Ag3Ni(110) surface (P4/mmm), d_slab = 6.0 Å by EAM (force field) -> surface energy 1.0 J/m²
ScAlO3 (scandium aluminate) (R3c), (11-20) facet, d_slab = 5.1 Å by DFT (LDA) (remark: doubtful: it includes the strain energy of another functional's geometry) -> surface energy 1.7 J/m²
SnGe2SeTe2(11-20) surface (P3m1), d_slab = 6.3 Å by DFT-r2SCAN -> surface energy 0.4 J/m²
vacancy-ordered double perovskite cesium hexachlorostannate(111) surface (Fm-3m), d_slab = 6.0 Å by PET-OMat-S (machine-learned potential) -> surface energy 0.0 J/m²